First-principles data

PET-OMat-S (machine-learned potential) gives Ge3P8Sn5 (space group No. 8) (remark: doubtful: it includes the strain energy of another functional's geometry) an energy of mixing from GeP and SnP in the R-3m structure of 21.15 meV/atom.